Calculated properties

At the r2SCAN level, In3GaO6 (R-3) shows a density of 6.94 g/cm³, an energy above competing phases of 20 meV/atom and a cohesive energy of 4.60 eV/atom.